Calculated properties

- YScGaN3 (space group Imm2): SevenNet-0 (machine-learned potential) lowest zone-center optical phonon frequency (negative if imaginary) 39.18 cm⁻¹
- cubic FePd<sub>3</sub> (space group No. 221), lattice parameters set to FeCo<sub>3</sub> values: PET-OMat-S (machine-learned potential) lowest zone-center optical phonon frequency (negative if imaginary) 233.8 cm⁻¹
- hexagonal Al<sub>2</sub>CuNi (space group No. 187): EAM (force field) (remark: doubtful: it relaxed to a cell whose proportions differ from the given one's by over 8%) lowest zone-center optical phonon frequency (negative if imaginary) 65.92 cm⁻¹
- tetragonal As<sub>2</sub>SrV (space group No. 139): PET-OMat-S (machine-learned potential) lowest zone-center optical phonon frequency (negative if imaginary) -148.2 cm⁻¹